Compound; Space group; Functional; Result
Mn3Co6Sn2As; I4/mmm; DFT-r2SCAN; "crystallographic density Dx 9.07 g/cm^3; E_compound − E_competing phases 11 meV atom⁻¹; E_coh per atom 4.11 eV/atom; total DOS at the Fermi energy 0.29 per eV per atom"
Y2Mg3Ni2; Cmmm; DFT-r2SCAN; ΔEf -0.25 eV/atom
Mn2O2(SO4); P-42m; DFT-PBE; "crystallographic density Dx 2.96 g/cm^3; E_compound − E_competing phases 45 meV atom⁻¹; E_coh per atom 4.74 eV/atom"
Nb2S; P4/nmm; r2SCAN+rVV10; magnetic moment 0.00 μ_B/atom